Calculated properties

formula, case, method, remark, result
the aqueous cleavage of the Zn-S bond of Zn(OH)(H2O)2-SH (a cluster model of ZnS) by HBr, "3 further explicit waters, etchant at 1 mol/L, its parts already together, an alternative to the lowest path found, a path on which the metal first binds the new group", ωB97M-V/C-PCM//B3LYP-D4, "this method missed its lab check; the metal has fewer neighbors than in many solids, so may react far more easily than its film; the metal may hold too few waters; ωB97M-V's barriers on metals are below measured ones", Gibbs free energy barrier at 25 °C (largest rise from the reactants or any preceding minimum) 55.4 kJ mol⁻¹
gaseous Hf(NH2)(NMe2), name: amido(dimethylamido)hafnium, G0W0@ωB97X-D3(BJ)//ωB97X-D3(BJ), not checked against measurements, "IE of occupied level 7, numbered from the top with degenerate levels merged 15.2 eV; IE of occupied level 8, numbered from the top with degenerate levels merged 15.6 eV; IE of occupied level 9, numbered from the top with degenerate levels merged 16.0 eV; IE of occupied level 10, numbered from the top with degenerate levels merged 20.0 eV; IE of occupied level 11, numbered from the top with degenerate levels merged 23.0 eV; IE of occupied level 12, numbered from the top with degenerate levels merged 25.6 eV"